Compound & Symmetry & System & Functional & Direction-averaged lattice thermal conductivity at 300 K from the phonon BTE with a machine-learning interatomic potential [W m⁻¹ K⁻¹] & κph at 300 K along the most thermally conductive direction, from the BTE using a machine learning potential (MLP) [W m⁻¹ K⁻¹] & LTC in the most thermally resistive direction at 300 K from the phonon Boltzmann equation with MLIP force constants [W m⁻¹ K⁻¹] & Anisotropy factor κ_lat(max)/κ_lat(min) at T = 300 K from the BTE with MLIP force constants & Directionally averaged lattice thermal conductivity κL of the isotopically pure crystal at 300 K from the phonon BTE with an ML potential [W m⁻¹ K⁻¹] & Average phonon linewidth-to-frequency ratio at 300 K from the Boltzmann transport equation with a machine-learned interatomic potential [%] \\
\hline
AgLa3SiTe7 & P63 & temperature: 300 & Boltzmann equation in PET-MAD, on a structure that the potential relaxed and DFT didn't & 1.01 & 1.18 & 0.93 & 1.26 & 1.03 & 1.8 \\